DFT results

Compound  Symmetry  System  Theory  Remark  Result
In2S3 monolayer (α-In2Se3 prototype)  -  at -2% biaxial strain, in a form with sixfold metals and the middle anion centred (AbCaB), on the polar form's lattice  r2SCAN+rVV10  not checked against measurements  ΔE_tot w.r.t. the polar polymorph -63.01 meV per 5-atom cell
Ta diffusion along the Σ9 (221)[1-10] symmetric tilt grain boundary in fcc Cu  -  -  PBEsol  the same calculation in r2SCAN missed its lab check  excess energy of Ta on a substitutional site over the most favorable Ta configuration there 0.00 eV; relative energy of the substitutional Ta–vacancy pair on Cu sites, referenced to the most stable Ta state there 0.11 eV; energy penalty for Ta as an interstitial or interstitialcy relative to its most stable state there 0.85 eV
Ni3La2  Cmce  r2SCAN structure, axes a < c < b  r2SCAN  -  ballistic conductance per unit area across the (111) plane 0.461 ×10¹⁵ S/m²
a-In–Ga–Zn–O with cation ratio In:Ga:Zn = 2:1:1  -  O atom (bonded to 2 Ga and 1 Zn; 3.64 Å from the defect) at an O vacancy (charge +2; the missing O was bonded to 2 In and 1 Zn; nearest metals In at 2.5 Å, In at 2.5 Å, Zn at 2.6 Å, Ga at 2.7 Å and Ga at 3.4 Å)  r2SCAN  not checked against measurements; a learned potential made the glass; without the cell's charged background, about 0.2 eV higher per unit of positive charge; with the core hole its sign may differ  initial-state O 1s binding energy relative to the average for oxygen in the defect-free film 0.25 eV; O 1s BE shift (initial state only, same atom, defective minus pristine) -0.26 eV
IGZO (InGaZnO4)  P2/m  complex formed by substitutional hafnium on the indium site and a zinc vacancy (Hf_In–V_Zn), Ga and Zn ordered in rows, charge 0, spin 1/2, on the In site with 6 O at a mean 2.19 Å, about C1 symmetry, nucleus: In with 6 O at 2.11 to 2.24 Å, 4.75 Å from the atom with the most spin  HSE06  this charge is never the stable one  atomic spin population (Voronoi partitioning) 0.000 electrons
O at the coincidence interface of Cu(111) with two sheets of graphene  -  one solute atom per 0.66 nm², matched at 12:13 surface cells, rotated by 16.1°, graphene strained by -1.5% and -1.5%  r2SCAN+rVV10  the same calculation in r2SCAN missed its lab check; an idealized interface, with no sites tried inside the graphene  Rice-Wang change in work of separation per solute atom, solute on the Cu fracture surface (negative if embrittling) -0.18 eV; change in ideal work of separation per area, solute remaining on the Cu surface -0.04 J m-2
gaseous RuCpMe  -  name: (cyclopentadienyl)(methyl)ruthenium  ωB97M-V//ωB97X-D3(BJ)  a ground state's spin is unsure  energy change of the anion on relaxation from the neutral geometry -0.23 eV
boron phosphide (BP)  F-43m  Cd substituting for B at the (111) coherent twin boundary, a rotation twin, charge -1  HSE06 on r2SCAN geometries (VASP)  not checked against measurements; uncertain by about 0.005 eV from the potential step across the fault  dopant segregation energy at the site closest to the fault plane, taken from the side of the polar fault with the lower dopant energy, negative values meaning segregation is favored -0.186 eV